Simulation summary

As dangling bond (back-bonded to two Ga and one Al) near the Al<sub>2</sub>O<sub>3</sub>/As-terminated GaAs(001) interface, 1.0 Å into the GaAs from interface 2, the lower As-terminated (001) face of GaAs against Al2O3, total charge +1, reaction: among the atoms of As-H + H in a bond of the channel, a step that breaks As-Al and As-H and forms As-H and Ga-As
functional: HISS
remark: one path at one site in one model; a more direct path may be much lower; not checked against measurements
activation barrier in the forward direction: 0.78 eV
E<sub>a</sub>,rev: 1.84 eV

a Ga dangling bond (backed by two Sb and one O) near the interface of Al2O3 on Ga-terminated GaSb(001), 0.2 Å into the GaSb from interface 1, the upper cation-terminated (001) face of GaSb against Al2O3, total charge 0, reaction: Ga• + H2 → Ga-H + H
functional: RPBE
remark: one path at one site in one model; the released atom ends up bonded, not free; not checked against measurements
activation barrier in the forward direction: 1.26 eV

regular Ga–O bond near the interface between amorphous InGa<sub>3</sub>Zn<sub>2</sub>O<sub>8</sub> and amorphous HfO<sub>2</sub> on top of it, 2.2 Å into the amorphous InGa3Zn2O8 from interface 1, total charge 0, reaction: Ga-O + NH3 → Ga-NH2 + H-O
functional: r2SCAN+rVV10
remark: one path at one site in one model; more than one step, with one saddle converged; not checked against measurements
activation barrier in the forward direction: 1.02 eV

regular Si-O bond near the interface of SiO2 on the polar faces of 4H-SiC, 0.1 Å into the amorphous SiO2 from interface 1, the Si face, (0001), of 4H-SiC against SiO2, total charge 0, reaction: Si-O + H2O → Si-OH + H-O
functional: RPBE
remark: one path at one site in one model; the bonds that change differ from those named; more than one step, with one saddle converged; not checked against measurements
activation barrier in the forward direction: 4.83 eV
E<sub>a</sub>,rev: 0.04 eV